Calculated properties

compound  space group  system  functional  remark  highest-frequency Γ mode without LO–TO splitting [1/cm]
GeSi5  I-4m2  at 2 GPa  DFT (PBEsol)  without LO-TO splitting  507
HZO  P-4m2  -1.5% biaxial strain in the (100) plane  r2SCAN meta-GGA  without LO-TO splitting  676
WMoO6  Amm2  -  DFT (PBEsol)  without LO-TO splitting  968
ScSi2NbO8  I-4m2  on the lattice of LuSi2NbO8  DFT (PBE)  without LO-TO splitting  961
gamma-molybdenum monocarbide  -  -  BLYP  without LO-TO splitting  560
GaBP2  P3m1  +2% biaxial strain in the (0001) plane  DFT-LDA  without LO-TO splitting  715
Y2GaInN4  I-4m2  on the lattice of Y2ScInN4  DFT (PBE)  without LO-TO splitting  443
CuSnO2  P4mm  -  PBE+D3(BJ)  without LO-TO splitting  521
boron nitride  -  atomically thin sheet  PET-OMat-S (machine-learned potential)  without LO-TO splitting  1338
WMo3S8  Pmm2  -  GFN1-xTB (tight binding)  doubtful: it relaxed to a cell whose proportions differ from the given one's by over 8%; without LO-TO splitting  428
NbTiSi4  C2/m  -  MACE-MPA-0 (machine-learned potential)  without LO-TO splitting  396
NaNbSe2  P6_3/mmc  -  vdW-DF-cx  without LO-TO splitting  313